{"formula": "4H-SiC", "sg": "P63mc", "case": "P on Si's site next to a vacancy of Si, 4H polytype, charge -2, spin 1/2, on the hexagonal site of Si and the quasi-cubic site of Si, about C1 symmetry", "xc": "r2SCAN on HSE06 geometries", "summed spin population Σρ(C) [electrons]": 0.97, "summed spin population Σρ(P) [electrons]": 0.00, "summed spin population Σρ(Si) [electrons]": 0.03}
{"formula": "β-trisilicon tetranitride", "case": "C-C pair (C_N–C_N), charge -1, spin 1/2, on the N site with 3 Si at a mean 1.73 Å and the N site with 3 Si at a mean 1.73 Å, about C3h symmetry", "xc": "r2SCAN on HSE06 geometries", "remark": "this charge is never the stable one", "summed spin population Σρ(C) [electrons]": 0.81, "summed spin population Σρ(N) [electrons]": 0.11, "summed spin population Σρ(Si) [electrons]": 0.08}
{"formula": "diamond cubic elemental silicon", "sg": "Fd-3m", "case": "C-S pair (C_Si–S_Si), +1 charge state, S = 1/2, near-C3v symmetry", "xc": "DD-PBE0 on HSE06 geometries", "remark": "sensitive to the k-mesh", "summed spin population Σρ(C) [electrons]": 0.46, "summed spin population Σρ(S) [electrons]": 0.02, "summed spin population Σρ(Si) [electrons]": 0.53}
{"formula": "cubic carbon", "sg": "Fd-3m", "case": "H at an interstitial site (H_i), 0 charge state, S = 1/2, near-D3d symmetry", "xc": "PBEsol on HSE06 geometries", "summed spin population Σρ(C) [electrons]": 0.89, "summed spin population Σρ(H) [electrons]": 0.12}
{"formula": "beta-gallia", "sg": "C2/m", "case": "C-H pair (C_O–H_i), S = 1/2 center of charge 0 and roughly Cs symmetry, on the O site coordinated by 3 Ga at 1.91 Å on average", "xc": "PBEsol on HSE06 geometries", "remark": "this charge is never the stable one", "summed spin population Σρ(C) [electrons]": 0.55, "summed spin population Σρ(Ga) [electrons]": 0.11, "summed spin population Σρ(H) [electrons]": 0.05, "summed spin population Σρ(O) [electrons]": 0.29}
{"formula": "alpha-quartz silicon(IV) oxide", "case": "C-Cu pair (C_Si–Cu_i), charge state +2, total spin 1/2, approximate point group C1", "xc": "r2SCAN on HSE06 geometries", "summed spin population Σρ(C) [electrons]": 0.00, "summed spin population Σρ(Cu) [electrons]": 0.66, "summed spin population Σρ(O) [electrons]": 0.34, "summed spin population Σρ(Si) [electrons]": 0.00}
{"formula": "monoclinic hafnium zirconate", "sg": "Pc", "case": "C on the O site (C_O), ferroelectric orthorhombic phase with alternating (001) planes of Hf and Zr, q = -1, S = 1/2, at the O site neighboring 2 Hf and 2 Zr at 2.19 Å on average, near-C1 symmetry", "xc": "DD-PBE0 on HSE06 geometries", "remark": "this charge is never the stable one", "summed spin population Σρ(C) [electrons]": 0.66, "summed spin population Σρ(Hf) [electrons]": 0.05, "summed spin population Σρ(O) [electrons]": 0.20, "summed spin population Σρ(Zr) [electrons]": 0.09}